First-principles data

Within rev-vdW-DF2, an ordered monolayer of the phosphonic acid C4H11O3P (R-PO(OH)2 → RPO3H* + H*, R = butyl, H* on a surface anion) on bare rutile TiO2(110) (surface density 3.49 molecules per nm², 2 in each cell) (remark: this kind of calculation missed its lab check; sensitive to the slab's thickness; such tilts were far too large; protons moved, so the layer isn't quite the equation's product) is found to have a mean chain tilt from the substrate normal of 57 deg.